Calculated properties

* Si₀.₅Ge₀.₅(100)-(2×1), with one Cl on each dimer atom, etch step Cl(g) → Cl (on the site's own Si), with the surface's Ge-Si parted (the first reaction of Cl• near the Si-Si back bond of (*Ge)(*Si)SiCl2; once the site has reacted with 1 Cl2), 1.22 nm² cell: r2SCAN+rVV10 (remark: includes the strain of a crowded layer; one random arrangement of the alloy) bond length of the newly formed Si–Cl bond in the product state 2.05 Å